1. hexacoordinate site on the (100) face of ScF3, top Sc atom (originally bonded to 6 F) carrying 1 Me2amd (the surface has 1 F fewer; Me2amd = N,N'-dimethylacetamidinate), 1.62 nm² cell: r2SCAN+rVV10 Sc Bader charge 2.23 e, total Bader charge of the ligands -0.53 e, Δz(Sc), outward positive -0.16 Å, minimum Sc-surface bond length 1.99 Å, residual coordination number of the Sc atom to the surface 5
2. zinc blende ZnTe, Sc substitutional on Zn: r2SCAN+rVV10 QTAIM charge of the Sc atom with the defect in the +1 charge state 1.68 e, QTAIM charge of the Sc atom with the defect in the -1 charge state 1.57 e